Computed values

With optB88-vdW, we obtain for a (110) slab of full-Heusler TiRu2Si (6.3 Å thick film) (remark: doubtful: it includes the strain energy of another functional's geometry) a surface energy of 2.55 J/m².
Calculations on a (11-20) slab of MgCo4Ga3 (R-3m, #166) (4.0 Å thick film) with DFT (PBEsol) yield a surface energy of 1.77 J/m².
Calculations on a (100) slab of ordered RbCl0.8I0.2 (I4/mmm, #139) (9.6 Å thick film) with r2SCAN meta-GGA yield a surface energy of 0.20 J/m².
With HSE06 hybrid DFT, we obtain for a (010) slab of Li2TlCl3 (Immm, #71) (7.7 Å thick film) a surface energy of 0.12 J/m².
Calculations on the (110) surface of CrIr2Zn (P4/mmm) (3.8 Å film) with vdW-DF-cx (remark: doubtful: it includes the strain energy of another functional's geometry) yield a surface energy of 3.35 J/m².
Calculations on a (100) slab of SrPdCuGe2 (I-4m2, #119) (4.3 Å thick film) with DFT (PBEsol) yield a surface energy of 1.00 J/m².
Calculations on the (001) surface of BaHfSe3 (Cmcm) (13.0 Å film) with PET-MAD-S 1.6 (machine-learned potential) yield a surface energy of 0.45 J/m².
With HSE06 hybrid DFT, we obtain for a (100) slab of Ti2CoIn (C2/m, #12) (6.2 Å thick film) (remark: doubtful: it includes the strain energy of another functional's geometry) a surface energy of 1.74 J/m².